Computed values

Calculations on monoclinic ordered Sn0.25Ge0.75Se (Pm) with DFT-LDA yield a mean electron effective mass of 0.21 m_e. With optB88-vdW, we obtain for chalcopyrite-type LiPN2 a mean electron effective mass of 0.46 m_e.